Pb5HgS6 in P-6m2 by GGA-PBE (remark: doubtful: the gap is so narrow that the bands may be inverted) → hole conductivity effective mass (directional harmonic mean) 0.252 mₑ
ordered TiSi0.5Ge0.5 in Pmmm by PET-OMat-S (machine-learned potential) → V/N 15.5 A^3/atom
alpha-quartz silica in P3121, (0001) biaxial strain, ε = +1.5% by GGA-PBE → m_e* 0.50 mₑ [expt.: SiO2 (amorphous): electron mass 0.5 m_e (film, tunnelling effective mass, thermally grown thin oxide, Fowler-Nordheim tunnelling)]
Mn2AuZn in P4/mmm, uniaxial strain ∥ [110]: +2%, transverse dimensions constant by SevenNet-l3i5 (machine-learned potential) (remark: doubtful: it relaxed to a cell whose proportions differ from the given one's by over 8%) → E_strain 2.848 meV/atom, uniaxial tensile stress (negative in compression) 2.841 GPa